Calculations on the reaction Si-H* + SiH3(NSi2H6) → Si-SiH3* + disilazane (ligand exchange on a hydrogen-ended surface) on H/Si(100)-(2×1) with one H at each end of every dimer (simulation cell of area 1.18 nm²) with r2SCAN+rVV10 (remark: its k-points omit Γ, so the gap may be too wide) yield a theoretical gap of the thin slab with its surface states (before the step) of 1.69 eV, a theoretical gap of the thin slab with its surface states (at the transition state) of 1.58 eV and a theoretical gap of the thin slab with its surface states (after the step, with any gaseous product gone) of 1.70 eV.
With r2SCAN+rVV10, we obtain for the etch step (*N)3Si(NH2) + HF(g) + HF(g) → (*N)2SiF(NH2) + *NH + HF(g) (HF breaking the Si-N back bond, with a second HF as the proton's relay) on β-Si₃N₄(101̄0) with a mixed termination of 4.5 NH₂ nm⁻² and 4.5 NH nm⁻² (in-plane cell area of 1.32 nm²) a theoretical gap of the thin slab with its surface states (before the step) of 4.13 eV and a theoretical gap of the thin slab with its surface states (after the step, with any gaseous product gone) of 4.14 eV.
Calculations on the etch step (*O)3Si(CH3) + HCl(g) → (*O)2SiCl(CH3) + *OH (HCl breaking the Si-O back bond) on amorphous SiO2 with 4.1 Si-CH3 per nm² (at the Si that starts bonded to O at 1.61, O at 1.64, O at 1.66 and C at 1.84 Å, whose 1.66 Å bond breaks, 1.45 nm² cell) with HSE06-D3(BJ)//r2SCAN+rVV10 (remark: may include the release of crowding strain; one patch of a glass that a learned potential made; one site of one small amorphous model) yield a theoretical gap of the thin slab with its surface states (with the products adsorbed) of 6.91 eV.